First-principles data

tetragonal Ag₄La [No. 139] | HSE06 | energy of formation -0.2 eV/atom
CO2 [P42/mnm] | TPSS | computed smallest direct gap 7.494 eV